## Si DB backed by three Si atoms near the Si(001)/HfSiO$_4$ interface, 0.5 Å into the Si from interface 2, the lower (001) face of Si against HfSiO4, total charge 0, reaction: Si• + HCl → Si-Cl + H
r2SCAN+rVV10 results
remark: one path at one site in one model; the released atom ends up bonded, not free; not checked against measurements
ΔE = E$_{final}$ − E$_{initial}$: -1.30 eV

## Si-centred dangling bond with O₂Si back-bonds near the interface of SiO$_2$ grown on Si(111), 1.4 Å into the amorphous SiO2 from interface 1, total charge 0, reaction: Si• + HCl → Si-Cl + H
r2SCAN+rVV10 results
remark: one path at one site in one model; the released atom ends up bonded, not free; the start was held apart, and is no minimum; the path dips below its start; not checked against measurements
ΔE = E$_{final}$ − E$_{initial}$: -1.30 eV